Computed values

We ran PET-OMat-S (machine-learned potential) on a cobalt-on-iron substitution (14-fold site) in NbV4Fe5 in P4/mmm, no. 123 (substituted fraction x = 1/20) and found that its energy of substitution is 0.13 eV.
When a copper-on-ruthenium substitution in MgLaRu2Ge2 in P4mm, no. 99 (substituted fraction x = 1/8) is calculated with r2SCAN+rVV10, the energy of substitution is 1.23 eV.
We ran r²SCAN on a hafnium-on-zirconium substitution in MgZrRhIn in F-43m, no. 216 (substituted fraction x = 1/16) and found that its energy of substitution is 0.27 eV.
We ran r²SCAN on In substituting for Si in Bi2Si2O7 in C2/m (1 in 6) and found that its energy of substitution is 6.17 eV.